First-principles data

1. monoclinic Sr2TbPaS6 (strontium terbium protactinium sulfide) [P21/c]: r2SCAN+rVV10 shifted to the HSE06 gap refractive index at long wavelengths 2.37, electronic permittivity 5.60, refractive index at 589 nm 2.51, birefringence at long wavelengths 0.027, birefringence at 589 nm 0.031, Abbe number 11
2. monoclinic SnNa2H2F8 [C2/m]: r2SCAN electron mass (at 11° from the normal to the ab plane) 0.71 m_e, electron mass (along b) 0.74 m_e, electron mass (at 11° from a) 0.75 m_e
3. MnBPO4(OH)2 [P3121]: r2SCAN+U bulk over shear modulus 2.09, longitudinal sound speed 6.92 km/s, transverse sound speed 3.74 km/s, mean sound speed 4.17 km/s, Debye temperature 583 K, minimum lattice thermal conductivity 1.8 W/(m K)
4. CsRb2TlBr4 [P2/m]: r2SCAN+rVV10 distance to the next valence band 0.44 eV